DFT results

crystal & space group & system & theory & bulk modulus B$_{0}$ [GPa] \\
\hline
BeHgGe$_{2}$P$_{4}$ & Ama2 & - & PET-MAD-S 1.6 (machine-learned potential) & 76 \\
Lu$_{9}$ZnGa$_{2}$ & Cmmm & - & r²SCAN & 58 \\
Cu$_{2}$CoAl$_{4}$ & P4/mmm & - & GGA-PBEsol & 132 \\
Al$_{3}$NO$_{7}$ & R3m & - & r²SCAN & 139 \\
RbNa$_{5}$As$_{2}$ & Immm & - & GGA-PBEsol & 15 \\
Ni5Sn2 & P4/mmm & - & HSE06 & 155 \\
Mg2Ni2Ga3 & C2/m & - & PET-OMat-S (machine-learned potential) & 83 \\
Sc$_{2}$Al$_{3}$SiGe & P$\bar{1}$ & P$\bar{1}$ ordering, 100% unlike pairs & SevenNet-l3i5 (machine-learned potential) & 86 \\
Sn$_{3}$Ge$_{6}$C & R3m & - & PET-OMAD-S (machine-learned potential) & 56 \\
Ta$_{4}$Cr$_{2}$C$_{3}$ & P3m1 & - & HSE06 & 271 \\
Ga$_{4}$Al$_{4}$P$_{5}$As$_{3}$ & P3m1 & - & PET-OMat-S (machine-learned potential) & 72 \\
Li$_{2}$TeI$_{6}$ & R$\bar{3}$ & - & rVV10 & 17 \\